Simulation summary

At the HSE level, KLiF₂ in I4̄2d, tetragonal shows a formation energy of -2.9 eV/atom.
According to HSE, KBaYF₆ in P6̄, hexagonal has a formation energy of -3.9 eV/atom.